Computed values

Task: estimate the DFT (PBEsol) result for Mg₃NiO₄ (magnesium nickel oxide) (space group Pm-3m).
Answer: mean electron effective mass 1.28 electron masses

Task: estimate the GLLB-SC result for GeSiO₄ (space group C2).
Answer: mean electron effective mass 0.65 electron masses

Q: What does DFT (PBEsol) give for SnHfLaNaO₆ (space group I-4) (+1.6% uniaxial strain along [110], other dimensions held)?
A: The mean electron effective mass is 0.57 electron masses.

Task: estimate the r2SCAN+D3(BJ) result for GaB₇N₈ (space group Imm2) (at 0.5 GPa).
Answer: mean electron effective mass 0.60 electron masses

Task: estimate the DFT (PBE) result for marcasite iron(II) disulfide (+3% biaxial strain in the (001) plane, other dimensions held).
Answer: mean electron effective mass 1.51 electron masses

Task: estimate the DFT (PBE) result for AgSbO₂ (space group Pmc2₁).
Answer: mean electron effective mass 0.34 electron masses

Task: estimate the DFT (LDA) result for AlIn₂Ga₃N₆ (aluminum indium gallium nitride) (space group Cm) (+1.5% uniaxial strain along [100]).
Answer: mean electron effective mass 0.14 electron masses

Q: What does DFT (PBEsol) give for TiZrHfPb₃O₉ (space group P3m1) (remark: doubtful)?
A: The mean electron effective mass is 1.32 electron masses.

Task: estimate the DFT (r2SCAN) result for rhombohedral aluminium carbide.
Answer: mean electron effective mass 0.35 electron masses

Task: estimate the DFT (PBEsol) result for CdCs₂SeSO₆ (space group R3m) (at 1.5 GPa).
Answer: mean electron effective mass 0.64 electron masses

Task: estimate the DFT (PBE) result for LaAlO₃ (LAO) (space group I4/mcm).
Answer: mean electron effective mass 0.60 electron masses

Task: estimate the revPBE result for zinc-blende ZnS (space group F-43m) (+1.2% biaxial strain in the (001) plane).
Answer: mean electron effective mass 0.18 electron masses
Experiment gives unstrained ZnS (zincblende, F-43m) an electron mass of 0.3 m_e (298 K).

Task: estimate the DFT (PBE) result for HfGe₄SiN₈ (space group C2/m) (-2.25% uniaxial strain along [001]).
Answer: mean electron effective mass 0.24 electron masses

Q: What does DFT (r2SCAN) give for YScGa₄N₆ (yttrium scandium gallium nitride) (space group Cm)?
A: The mean electron effective mass is 0.48 electron masses.

Task: estimate the DFT (PBE) result for KScSn₂O₆ (potassium scandium tin oxide) (space group Amm2).
Answer: mean electron effective mass 0.22 electron masses

Task: estimate the DFT (r2SCAN) result for ZrHfSnBaO₆ (space group I-4) (remark: doubtful).
Answer: mean electron effective mass 0.48 electron masses

Q: What does DFT (r2SCAN) give for CsMgF3 (space group Pm-3m) (+3% uniaxial strain along [111], other dimensions held)?
A: The mean electron effective mass is 0.44 electron masses.

Task: estimate the DFT (PBEsol) result for Ruddlesden-Popper HfSr₂O₄ (remark: doubtful).
Answer: mean electron effective mass 0.49 electron masses

Q: What does GLLB-SC give for Ti₂ZrGeO₈ (space group P2) (+3% uniaxial strain along [010])?
A: The mean electron effective mass is 1.62 electron masses.

Task: estimate the PBE+D3(BJ) result for cotunnite-type CaH2 (space group Pnma) (-2.4% biaxial strain in the (010) plane, other dimensions held) (remark: doubtful: the result may have an error that comes from the set-up or the analysis).
Answer: mean electron effective mass 0.73 electron masses

Task: estimate the GLLB-SC result for Si₂N₂O (disilicon dinitride oxide) (space group Cmc2₁) (+2.4% uniaxial strain along [100]).
Answer: mean electron effective mass 0.48 electron masses

Task: estimate the DFT (PBEsol) result for SrBi2Ta2O9 (space group I4/mmm) (-1% biaxial strain in the (001) plane).
Answer: mean electron effective mass 0.41 electron masses

Q: What does DFT (PBE) give for Mg2Pb3Se5 (space group I4/mmm) (+1.6% uniaxial strain along [100])?
A: The mean electron effective mass is 0.22 electron masses.

Q: What does PBE+D3(BJ) give for As5P3O12 (space group P1)?
A: The mean electron effective mass is 1.13 electron masses.

Q: What does DFT (PBEsol) give for PbBa₂GeF₁₂ (space group C2/m)?
A: The mean electron effective mass is 1.23 electron masses.

Q: What does DFT (r2SCAN) give for MgZn2O3 (space group P3m1)?
A: The mean electron effective mass is 0.25 electron masses.

Task: estimate the DFT (PBEsol) result for MgGaInO4 (space group Imma).
Answer: mean electron effective mass 0.26 electron masses

Task: estimate the DFT (LDA) result for MoSeS (molybdenum sulfide selenide) (space group C2/m) (-1% biaxial strain in the (100) plane) (remark: doubtful).
Answer: mean electron effective mass 0.51 electron masses

Task: estimate the DFT (PBEsol) result for Ge₅Si (space group Imm2) (-0.75% biaxial strain in the (001) plane) (remark: doubtful: the gap is so narrow that the bands may be inverted).
Answer: mean electron effective mass 0.12 electron masses

Task: estimate the PBE+D3(BJ) result for Ge2SiN4 (space group Pm) (+2% biaxial strain in the (001) plane).
Answer: mean electron effective mass 0.34 electron masses

Task: estimate the DFT (r2SCAN) result for Sn₃SiO₈ (space group Cmmm) (at 20 GPa).
Answer: mean electron effective mass 0.29 electron masses

Task: estimate the r2SCAN+rVV10 result for WMoS4 (space group C2/m) (at 6 GPa) (remark: doubtful).
Answer: mean electron effective mass 0.47 electron masses